Computed values

dielectric-dependent range-separated hybrid r2SCAN run on substitutional defect Na_W in an unsupported 2H-WSe2 sheet one monolayer thick (remark: such values missed their lab check) finished: transition level above valence band (+1/0) = 0.43 eV, transition level below conduction band (+1/0) = 2.15 eV, transition level relative to the vacuum level (+1/0) = -5.34 eV, transition level above valence band (0/-1) = 1.27 eV, transition level below conduction band (0/-1) = 1.31 eV, transition level relative to the vacuum level (0/-1) = -4.50 eV
HSE06 run on wurtzite gallium nitride (No. 186), Vac_N–Sn_Ga pair, total magnetic moment 1 μB for q = +1 and 0 μB for q = 0 finished: transition level above valence band (+1/0) = 2.57 eV, transition level below conduction band (+1/0) = 0.64 eV
r2SCAN+rVV10 run on substitutional Cu on the Hf site in freestanding 1T-HfS2 monolayer (remark: an unsure charge correction; such values missed their lab check) finished: transition level above valence band (+2/+1) = -0.52 eV, transition level below conduction band (+2/+1) = 2.15 eV, transition level relative to the vacuum level (+2/+1) = -7.23 eV
HSE06 run on diamond cubic silicon, H_i–Vac_Si pair, lowest formation energy configuration for each q (remark: the spin is unsure) finished: transition level above valence band (0/-1) = 0.80 eV, pressure coefficient of the transition level's height above the valence band (0/-1) = 12 meV/GPa, pressure coefficient of the transition level's depth below the conduction band (0/-1) = -30 meV/GPa
HSE06 run on InGaZnO4 (P2/m), S on O's site, with its cations ordered, on the O site with 1 Ga + 3 In neighbours at a mean 2.15 Å, net spin 1 μB at charge +1 and 0 μB at charge 0, in a metastable form at charge +1 (remark: one charge is never the lowest (negative U)) finished: transition level above valence band (+1/0) = 0.49 eV, transition level below conduction band (+1/0) = 2.53 eV
r2SCAN run on ordered Hf0.5Zr0.5O2 (No. 7), N_O–F_O pair, ordered alloy, lowest-energy configuration for each charge state (remark: its two charges lie on unlike sites or axes; not checked against measurements) finished: transition level above valence band (+2/0) = 0.91 eV, pressure coefficient of the transition level's height above the valence band (+2/0) = -11 meV/GPa, pressure coefficient of the transition level's depth below the conduction band (+2/0) = 24 meV/GPa
DD-r2SCAN run on 4H-SiC (P63mc), Rh on Si's site, on the hexagonal site of Si, net spin 2 μB at charge -1 and 3 μB at charge -2 finished: transition level above valence band (-1/-2) = 2.77 eV, transition level below conduction band (-1/-2) = 0.73 eV
r2SCAN with HSE06 band edges run on zinc-blende aluminum arsenide (No. 216), W_i (remark: a lower state may be missing; spin-orbit coupling matters here, and is left out; less sure for a partly filled d or f shell; a charge may not be stable; an unsure finite-size correction) finished: transition level above valence band (+3/+2) = 0.05 eV, transition level below conduction band (+3/+2) = 2.04 eV
r2SCAN with HSE06 band edges run on ZrO2 (Pca21), N on O's site, on the 4a site with 3 Zr + 1 O neighbours at a mean 2.23 Å (remark: the host's gap may be too narrow; this method missed its lab check) finished: transition level above valence band (+4/+3) = 1.01 eV, transition level below conduction band (+4/+3) = 4.49 eV, transition level above valence band (+3/+2) = 1.52 eV, transition level below conduction band (+3/+2) = 3.98 eV, transition level above valence band (+2/0) = 1.72 eV, transition level below conduction band (+2/0) = 3.78 eV
r2SCAN+rVV10 run on vacancy of Pd in free-standing monolayer PdS2 (pentagonal) (remark: such values missed their lab check) finished: transition level above valence band (-1/-2) = 2.06 eV, transition level below conduction band (-1/-2) = -0.62 eV, transition level relative to the vacuum level (-1/-2) = -3.69 eV
DD-r2SCAN run on monoclinic HfO2 (P21/c), N on O's site, on the O site with 3 Hf neighbours at a mean 2.08 Å, net spin 1 μB at charge +4 and 0 μB at charge +3, in a metastable form at charge +4 (remark: it has rearranged away from the named sites; one charge is never the lowest (negative U)) finished: transition level above valence band (+4/+3) = 1.62 eV, transition level below conduction band (+4/+3) = 4.96 eV
PBEsol on r2SCAN geometries run on extra La atom in amorphous sp²-bonded BN, lowest-energy site per supercell, averaged over supercells (remark: not checked against measurements; the glass is a bond-switching model; a charge between them is left out, as it didn't stay on the guest) finished: transition level above valence band (+3/+1) = 0.05 eV
HISS run on beta-silicon nitride (No. 176), S_N, N site in a shell of 3 Si, mean radius 1.74 Å, charge states -2 and -3 with net moments of 1 μB and 0 μB respectively, the -3 state being metastable (remark: it has rearranged away from the named sites; one charge is never the lowest (negative U); this method missed its lab check) finished: transition level above valence band (-2/-3) = 5.19 eV, transition level below conduction band (-2/-3) = 1.43 eV
HSE06 run on arsenic triselenide (No. 12), Ge_As, at the 4i position with 6 Se nearest neighbours at 2.68 Å on average (remark: this method missed its lab check) finished: transition level above valence band (+1/-1) = 0.58 eV, transition level below conduction band (+1/-1) = 0.44 eV
HSE06 run on ordered In0.75Al0.25As (No. 215), Cr_In, chemically ordered alloy (remark: spin-orbit coupling matters here, and is left out; less sure for a partly filled d or f shell; this method missed its lab check) finished: transition level above valence band (0/-1) = 0.54 eV, transition level below conduction band (0/-1) = 0.49 eV
rev-vdW-DF2 run on substitutional defect Pd_S in an unsupported 2H-WS2 sheet one monolayer thick (remark: such values missed their lab check) finished: transition level above valence band (0/-1) = 2.02 eV, transition level below conduction band (0/-1) = -0.16 eV, transition level relative to the vacuum level (0/-1) = -3.91 eV
DD-RSH-CAM + a hydrogenic model with r2SCAN's band mass run on 2H-molybdenum disulfide (No. 194), Er_Mo (remark: the carriers may be the host's own; this method missed its lab check; 4f levels left out) finished: transition level above valence band (0/-1) = 0.09 eV, transition level below conduction band (0/-1) = 1.38 eV
r2SCAN+rVV10 with HSE06 band edges run on zinc telluride (No. 216), Sn_Te (remark: spin-orbit coupling matters here, and is left out) finished: transition level above valence band (+1/0) = 0.38 eV, transition level below conduction band (+1/0) = 1.94 eV, transition level above valence band (0/-1) = 0.96 eV, transition level below conduction band (0/-1) = 1.37 eV, transition level above valence band (-1/-2) = 1.51 eV, transition level below conduction band (-1/-2) = 0.81 eV
r2SCAN run on N_O in amorphous In-Ga-Zn-O (In:Ga:Zn = 1:1:4), O site with Ga–O = 1.83 Å, Zn–O = 1.98 Å and In–O = 2.05 Å before defect formation (remark: a learned potential made the glass; not checked against measurements, and a related check on crystals missed; one site in one model) finished: transition level above valence band (+1/-1) = 0.80 eV
HSE06 run on tin atom replacing selenium in a free-standing InSe monolayer (remark: such values missed their lab check) finished: transition level above valence band (-1/-2) = 2.41 eV, transition level below conduction band (-1/-2) = -0.14 eV, transition level relative to the vacuum level (-1/-2) = -4.02 eV
HSE06 run on sapphire (alumina), B_i (remark: a lower state may be missing; the host's gap may be too narrow; this method missed its lab check) finished: transition level above valence band (+3/+1) = 5.13 eV, transition level below conduction band (+3/+1) = 2.98 eV
DD-RSH-CAM run on zinc-blende Ge0.5Si0.5, F_Ge finished: transition level above valence band (+1/0) = 0.14 eV, transition level below conduction band (+1/0) = 0.87 eV, transition level above valence band (0/-1) = 0.41 eV, transition level below conduction band (0/-1) = 0.60 eV
DD-r2SCAN run on zircon-type ZrSiO4, H_i–H_i pair, lowest formation energy configuration for each q (remark: the pair may not be bound; not checked against measurements) finished: transition level above valence band (+2/0) = 4.52 eV, pressure coefficient of the transition level's height above the valence band (+2/0) = -2 meV/GPa, pressure coefficient of the transition level's depth below the conduction band (+2/0) = 29 meV/GPa
HSE06 + a hydrogenic model with r2SCAN's band mass run on In4AsP3 (P-43m), Se on P's site, an ordered alloy (remark: this method missed its lab check) finished: transition level above valence band (+1/0) = 1.15 eV, transition level below conduction band (+1/0) = 0.00 eV
r2SCAN+rVV10 on r2SCAN geometries run on Cu_i in amorphous La2O3, lowest-energy site per supercell, averaged over supercells (remark: not checked against measurements; a learned potential made the glass; a charge between them is left out, as it didn't stay on the guest) finished: transition level above valence band (+1/-1) = 2.85 eV
HSE06 run on tetragonal rutile tin dioxide, Si_Sn (remark: a charge may not be stable; the carriers may be the host's own; the host's gap may be too narrow) finished: transition level above valence band (+2/+1) = 0.23 eV, transition level below conduction band (+2/+1) = 2.63 eV
G₀W₀@r2SCAN + r2SCAN relaxation energies run on cubic Y2O3 (Ia-3), Au on Y's site, on the 24d site with 6 O neighbours at a mean 2.28 Å (remark: spin-orbit coupling matters here, and is left out; less sure for a partly filled d or f shell; may be too deep; the host's gap may be too narrow; not converged with the cell's size; not checked against measurements) finished: transition level above valence band (0/-2) = 2.85 eV
DD-r2SCAN run on beta-gallium oxide, Ag_Ga, 6-coordinate Ga site, mean Ga–O bond length 2.00 Å, spin-only moments 1 μB (charge -1) and 0 μB (charge -2) finished: transition level above valence band (-1/-2) = 4.10 eV, transition level below conduction band (-1/-2) = 1.44 eV
HSE06 run on alpha-quartz SiO2 (P3221), Pb on Si's site, in its lowest form at each charge (remark: a doubtful state; not checked against measurements) finished: transition level above valence band (-1/-2) = 4.94 eV, pressure coefficient of the transition level's height above the valence band (-1/-2) = -5 meV/GPa, pressure coefficient of the transition level's depth below the conduction band (-1/-2) = 110 meV/GPa
r2SCAN run on single N-for-O substitution in amorphous-phase In2O3, on a fourfold-coordinated O site with In neighbors at 2.12, 2.15, 2.17 and 2.47 Å in the defect-free host (remark: a learned potential made the glass; not checked against measurements, and a related check on crystals missed; one site in one model; includes a lasting rearrangement of the glass) finished: transition level above valence band (+1/-1) = 1.09 eV
DD-r2SCAN run on carbon (No. 227), Vac_C, lowest formation energy configuration for each q (remark: the spin is unsure) finished: transition level above valence band (0/-1) = 2.38 eV, pressure coefficient of the transition level's height above the valence band (0/-1) = -2 meV/GPa, pressure coefficient of the transition level's depth below the conduction band (0/-1) = 7 meV/GPa
HISS run on disilicon dinitride oxide (No. 36), Vac_Si, M_tot = 0 μ_B at q = -2, M_tot = 1 μ_B at q = -3, metastable state at q = -3 (remark: this method missed its lab check) finished: transition level above valence band (-2/-3) = 4.45 eV, transition level below conduction band (-2/-3) = 2.98 eV